DFT results

With PBEsol on HSE06 geometries, we obtain for a complex of a magnesium atom occupying a boron lattice site and an interstitial hydrogen atom in zinc-blende BN (charge -1, spin 1/2, about C3v symmetry, nucleus: N with 4 B at 1.56 to 1.59 Å, 3.14 Å from the atom with the most spin, mean of 3 alike) (remark: this charge is never the stable one) an isotropic hyperfine parameter A_iso of ¹⁴N of 9.08 MHz, a ¹⁴N anisotropic hyperfine constant b (A∥ = a + 2b) of 0.21 MHz and a Voronoi spin population of the atom of 0.004 electrons. Calculations on a complex of an yttrium atom occupying an aluminum lattice site and a zinc atom occupying an aluminum lattice site in wurtzite AlN (space group P6_3mc) (charge +1, spin 1, about C1 symmetry, nucleus: N with 3 Al at 1.91 Å and 1 Zn at 2.19 Å, 3.31 Å from the atom with the most spin) with DD-PBE0 on HSE06 geometries yield an isotropic hyperfine parameter A_iso of ¹⁴N of 7.40 MHz, a ¹⁴N anisotropic hyperfine constant b (A∥ = a + 2b) of 14.1 MHz, a CQ(¹⁴N) of 5.36 MHz and a Voronoi spin population of the atom of 0.585 electrons. With r2SCAN on HSE06 geometries, we obtain for a complex of a manganese atom occupying a gallium lattice site and a missing gallium atom in hexagonal GaN (charge +1, spin 2, about C1 symmetry, nucleus: N with 3 Ga at 1.93 Å, 3.89 Å from the atom with the most spin) (remark: a state with opposed spins is lower; the ground state is unsure; in a test radical the isotropic part was over 25% off the all-electron value) an isotropic hyperfine parameter A_iso of ¹⁴N of 14.7 MHz and a ¹⁴N anisotropic hyperfine constant b (A∥ = a + 2b) of 8.92 MHz.